Calculated properties

At the r2SCAN meta-GGA level, diniobium trioxide [R$\bar{3}$] shows an electron effective mass for density of states calculations of 17 m_e, an effective density of states in the conduction band at 300 K of 1.7e+21 cm^-3, an energy of the next conduction band above the lowest one of 0.00 eV, a hole effective mass of 1.1 m_e, a hole DOS mass m$_{dh}$ of 1.1 m_e and an effective density of states in the valence band at 300 K of 2.9e+19 cm^-3.
According to r2SCAN meta-GGA, Al$_{2}$GaV [I4/mmm] (remark: metallic, and in good metals electrons carry most of the heat) has a κ$_{e}$ (Wiedemann–Franz, 300 K) of 38 W/mK, a bulk/shear modulus ratio of 1.25, a longitudinal sound velocity v$_{L}$ of 7.38 km/s, a transverse elastic wave velocity v$_{t}$ of 4.59 km/s, an average sound velocity of 5.06 km/s, a θ$_{D}$ of 619 K and a glass limit of κ$_{lat}$ of 1.6 W/mK.
At the r2SCAN meta-GGA level, As$_{2}$AuHf$_{6}$ [P$\bar{6}$2m] shows a bare conduction-electron plasma energy E$_{p}$ of 3.30 eV, a lowest unscreened intraband plasma energy over electric-field directions of 1.97 eV, a lowest volume plasmon energy E$_{p}$ of 18.05 eV, an α$_{s}$ (opaque sample) of 45 %, a daylight transmittance of a 10 nm film of 22 % and a width of the photon-energy range with hyperbolic dispersion of 0.00 eV.
At the r2SCAN+rVV10 level, C$_{16}$H$_{16}$CaO$_{5}$S [Cmc2$_{1}$] shows a modulus of elasticity in shear of 4.9 GPa, a Young's modulus of elasticity of 13.1 GPa, a Poisson's ratio of 0.33, a theoretical density of 1.51 g/cm^3, a K of 12.1 GPa and a universal anisotropy index A^U of 2.0.
At the r2SCAN+rVV10 level, CeCsSe$_{4}$Sn [P2$_{1}$/m] shows an average QTAIM charge of Cs of 0.82 e, an average QTAIM charge of Ce of 1.84 e, an average QTAIM charge of Sn of 1.22 e and an average QTAIM charge of Se of -0.97 e.
At the r2SCAN meta-GGA level, Ge$_{2}$In$_{6}$Ir [P$\bar{6}$2m] shows an imaginary part of the dielectric constant due to interband transitions at 3 eV of 17 and an imaginary part of the dielectric constant due to interband transitions at 5 eV of 4.9.
At the r2SCAN meta-GGA level, Mg$_{3}$Ni$_{2}$Y$_{4}$ [P2/m] shows a stiffness coefficient c$_{44}$ of 36.4 GPa, a stiffness coefficient c$_{55}$ of 33.3 GPa, a stiffness coefficient c$_{66}$ of 24.8 GPa, a stiffness coefficient c$_{15}$ of 1.9 GPa, a stiffness coefficient c$_{25}$ of 5.6 GPa and a stiffness coefficient c$_{35}$ of 0.1 GPa.
At the r2SCAN+rVV10 level, Rb2K2HgAs2 [R-3m] shows a VB1–VB2 splitting of 0.02 eV.
At the r2SCAN meta-GGA level, Al$_{3}$La$_{3}$NiSi$_{2}$ [P$\bar{6}$2m] shows a bare plasma frequency ω$_{pl}$ of 2.28 eV, a r.m.s. Fermi speed of 3.17 ×10⁵ m/s, a ρ$_{0λ}$ product of 33.0 ×10⁻¹⁶ Ω m², a plasma frequency along the direction where it is lowest of 2.26 eV, a highest plasma frequency ω$_{p}$ in any direction of 2.31 eV and a figure of merit ρλ along the optimal transport axis of 30.8 ×10⁻¹⁶ Ω m².
According to r2SCAN meta-GGA, AlIrLiTa [F$\bar{4}$3m] has a r2SCAN band gap without spin-orbit coupling of 0.67 eV.
According to r2SCAN meta-GGA, AgMgPdSc [F$\bar{4}$3m] has an atomic volume of 18 Å3/atom.
According to r2SCAN meta-GGA, AgIn$_{3}$Y$_{2}$ [Fmmm] has an average QTAIM charge of Y of 1.53 e, an average QTAIM charge of Ag of -0.88 e and an average QTAIM charge of In of -0.72 e.
According to r2SCAN meta-GGA, BaTiNiP2 [I-4m2] has an average QTAIM charge of Ba of 1.35 e, an average QTAIM charge of Ti of 1.50 e, an average QTAIM charge of Ni of -0.07 e and an average QTAIM charge of P of -1.39 e.
At the r2SCAN meta-GGA level, Y2MgAl2 [P4/mbm] shows an Al-site V$_{zz}$ of -1.75 ×10²¹ V/m², an Al quadrupolar asymmetry parameter η$_{Q}$ of 1, an abs(C$_{Q}$) for Al of 6.19 MHz and a highest pure quadrupole resonance frequency of aluminum of 1.64 MHz.
At the r2SCAN meta-GGA level, NiPtSi [Pnma] shows a ratio of absorption cross-section to particle volume for a small sphere suspended in water at wavelengths of 400 to 700 nm of 22 μm²/μm³ and a ratio of absorption cross-section to particle volume for a small sphere suspended in water at wavelengths of 700 to 1350 nm of 4.7 μm²/μm³.
According to r2SCAN meta-GGA, Al$_{2}$MnPd$_{8}$ [C2/m] has a manganese 3d density of states at the Fermi energy per eV per manganese atom of 0.19, a palladium 4d density of states at the Fermi energy per eV per palladium atom of 0.28 and an aluminum 3p density of states at the Fermi energy per eV per aluminum atom of 0.31.
At the r2SCAN+rVV10 level, C3H2KN5O5 [P21/c] shows a m$_{e}$* of 41.00 m_e.
According to r2SCAN+rVV10, Ge$_{4}$Se$_{3}$Te [R3m] has a Te-site V$_{zz}$ of 2.52 ×10²¹ V/m², a Te quadrupolar asymmetry parameter η$_{Q}$ of 0.00, a Se-site V$_{zz}$ of -5.50 ×10²¹ V/m² and a Se quadrupolar asymmetry parameter η$_{Q}$ of 0.58.
According to r2SCAN meta-GGA, MoGeSi [P4/nmm] has a molybdenum 4d density of states at the Fermi energy per eV per molybdenum atom of 0.27, a germanium 4s density of states at the Fermi energy per eV per germanium atom of 0.004, a germanium 4p density of states at the Fermi energy per eV per germanium atom of 0.041 and a silicon 3p density of states at the Fermi energy per eV per silicon atom of 0.026.
According to r2SCAN meta-GGA, BaCa2Mg [P4/mmm] has a resistivity × MFP, worst axis of 83.1 ×10⁻¹⁶ Ω m².
At the r2SCAN meta-GGA level, MoTa$_{4}$W [P4/mmm] shows an ε$_{1}$ at 633 nm of 0.98 and an imaginary part of the dielectric function at 633 nm of 21.
According to HSE06 hybrid DFT, CsCuFeF6 [P1] has a calculated energy gap of 4.0 eV.
At the r2SCAN meta-GGA level, CrGeRu$_{2}$ [Fm$\bar{3}$m] shows a maximum integrated spin magnetization within an atomic sphere of 2.33 Bohr magnetons. Experimentally, it has an ordered moment of 1.45 μB (Heusler, for Cr, powder neutron diffraction).
At the r2SCAN meta-GGA level, FeIr [Pnma] shows a bare plasma frequency ω$_{pl}$ of 2.64 eV, a r.m.s. Fermi speed of 2.12 ×10⁵ m/s, a ρ$_{0λ}$ product of 16.4 ×10⁻¹⁶ Ω m², a plasma frequency along the direction where it is lowest of 1.88 eV, a highest plasma frequency ω$_{p}$ in any direction of 3.22 eV and a figure of merit ρλ along the optimal transport axis of 11.8 ×10⁻¹⁶ Ω m².
At the r2SCAN meta-GGA level, Ca2Cu7Al12 [P-3] shows a Bader volume averaged over Ca sites of 13.6 Å³, a Bader volume averaged over Cu sites of 26.0 Å³ and a Bader volume averaged over Al sites of 10.9 Å³.
At the r2SCAN meta-GGA level, AuZn11In [C2/m] shows a Bader volume averaged over Au sites of 21.7 Å³, a Bader volume averaged over Zn sites of 14.8 Å³ and a Bader volume averaged over In sites of 23.3 Å³.
According to r2SCAN+U, Pr2CoPtO6 [P21/c] has a net non-4f magnetic moment of 0.00 μB per formula unit.
According to r2SCAN meta-GGA, PdPtZn [Cm] has a bare conduction-electron plasma energy E$_{p}$ of 5.80 eV, a lowest unscreened intraband plasma energy over electric-field directions of 4.66 eV, a LSPR quality factor −ε′/ε″ (λ = 633 nm) of 0.47, an α$_{s}$ (opaque sample) of 32 %, a daylight transmittance of a 10 nm film of 25 % and a width of the photon-energy range with hyperbolic dispersion of 0.00 eV.
At the r2SCAN meta-GGA level, Ba2RuRhGa6 [Immm] shows a resistivity × MFP, worst axis of 49.9 ×10⁻¹⁶ Ω m².
At the r2SCAN+rVV10 level, Cl$_{2}$CuN$_{4}$S$_{4}$ [Pnma] shows a N–S nearest-neighbor distance of 1.62 Å and a Cu–Cl nearest-neighbor distance of 2.28 Å.
At the r2SCAN+rVV10 level, C$_{2}$H$_{8}$N$_{8}$O$_{6}$ [P$\bar{1}$] shows a Bader volume averaged over C sites of 6.7 Å³, a Bader volume averaged over H sites of 2.1 Å³, a Bader volume averaged over O sites of 15.0 Å³ and a Bader volume averaged over N sites of 10.6 Å³.
At the r2SCAN+rVV10 level, Ni$_{5}$Se$_{2}$Si [I4/mmm] shows a stiffness coefficient c$_{11}$ of 189 GPa, a stiffness coefficient c$_{12}$ of 41.2 GPa, a stiffness coefficient c$_{13}$ of 29.8 GPa, a stiffness coefficient c$_{33}$ of 66.8 GPa, a stiffness coefficient c$_{44}$ of 33.6 GPa and a stiffness coefficient c$_{66}$ of 80.8 GPa.